{"compound": "NiSi2S5", "space_group": "Cmcm, no. 63", "system": "no spin", "method": "r2SCAN+rVV10", "E_form [eV per atom]": -0.6}
{"compound": "rutile MnF2", "space_group": "P42/mnm, no. 136", "method": "HSE06", "E_form [eV per atom]": -2.9, "experiment": "formation enthalpy -189 kcal/mol (298 K)"}
{"compound": "Au2Si3Bi", "space_group": "Pmma, no. 51", "method": "r²SCAN", "E_form [eV per atom]": 0.0}
{"compound": "Co3Ge", "space_group": "P63/mmc, no. 194", "method": "r²SCAN", "E_form [eV per atom]": 0.1}
{"compound": "Zr3AlB8", "space_group": "P6/mmm, no. 191", "method": "r²SCAN", "E_form [eV per atom]": -0.8}
{"compound": "ordered CuSn1.5Si0.5N2", "space_group": "P3, no. 143", "method": "r2SCAN+rVV10", "E_form [eV per atom]": -0.2}
{"compound": "MgMn2MoO6", "space_group": "R3, no. 146", "method": "r2SCAN+U", "E_form [eV per atom]": -2.2}
{"compound": "C3Sb5As", "space_group": "P-1, no. 2", "method": "r2SCAN+rVV10", "E_form [eV per atom]": 0.0}
{"compound": "NaRh2NbO6", "space_group": "R-3, no. 148", "system": "no spin", "method": "r²SCAN", "E_form [eV per atom]": -1.8}
{"compound": "Mn2CoGa", "space_group": "Imm2", "method": "r²SCAN", "E_form [eV per atom]": -0.2}
{"compound": "YHfGe2N5", "space_group": "Pnma, no. 62", "method": "r²SCAN", "E_form [eV per atom]": -1.0}
{"compound": "Ru2Pd3Sb5", "space_group": "Pnma", "method": "r2SCAN+rVV10", "E_form [eV per atom]": -0.3}
{"compound": "Ca2Cu3Mn3Ti2Tc6O24", "space_group": "P1, no. 1", "method": "r2SCAN+U", "E_form [eV per atom]": -2.1}
{"compound": "Ba2ZrPoO6", "space_group": "Fm-3m", "method": "r²SCAN", "E_form [eV per atom]": -2.7}
{"compound": "La2NiO4", "space_group": "P42/ncm, no. 138", "method": "r2SCAN+U", "E_form [eV per atom]": -3.0}
{"compound": "Ba3MnAsF5", "space_group": "P63mc", "method": "r2SCAN+U", "E_form [eV per atom]": -3.3}
{"compound": "Co2NiCu6", "space_group": "P-3m1, no. 164", "method": "r²SCAN", "E_form [eV per atom]": 0.0}
{"compound": "CuFeO2F", "space_group": "P4/nmm, no. 129", "method": "r2SCAN+U", "E_form [eV per atom]": -1.5}
{"compound": "AgZn2InSe4", "space_group": "P63mc", "method": "r2SCAN+rVV10", "E_form [eV per atom]": -0.6}
{"compound": "Nb2FeCo", "space_group": "Fm-3m, no. 225", "method": "r²SCAN", "E_form [eV per atom]": 0.0}
{"compound": "LaYTeO6", "space_group": "P2/c, no. 13", "method": "r2SCAN+rVV10", "E_form [eV per atom]": -2.8}
{"compound": "Ca2TiVN4", "space_group": "P21/m", "method": "r²SCAN", "E_form [eV per atom]": -1.5}
{"compound": "YBi2SbTe6", "space_group": "F222, no. 22", "method": "r2SCAN+rVV10", "E_form [eV per atom]": -0.5}
{"compound": "FeOs2Al2", "space_group": "I4/mmm, no. 139", "method": "r²SCAN", "E_form [eV per atom]": -0.3}
{"compound": "ZrFeAl4", "space_group": "Cmcm", "method": "r²SCAN", "E_form [eV per atom]": -0.3}
{"compound": "SO", "space_group": "P212121, no. 19", "method": "r2SCAN+rVV10", "E_form [eV per atom]": -0.8}
{"compound": "MgInAlO4", "space_group": "P4122", "method": "r²SCAN", "E_form [eV per atom]": -2.6}
{"compound": "BaMo2N4", "space_group": "Cmc21, no. 36", "system": "no spin", "method": "r²SCAN", "E_form [eV per atom]": -0.6}
{"compound": "ZnCr2ZrSe6", "space_group": "I41/amd, no. 141", "method": "r2SCAN+rVV10", "E_form [eV per atom]": -1.0}
{"compound": "V3Mn2Co", "space_group": "P-3m1", "method": "r²SCAN", "E_form [eV per atom]": -0.1}
{"compound": "Hf6FeAl2", "space_group": "P-62m, no. 189", "method": "r²SCAN", "E_form [eV per atom]": -0.3}
{"compound": "RuSF2", "space_group": "P21, no. 4", "method": "r2SCAN+rVV10", "E_form [eV per atom]": -1.4}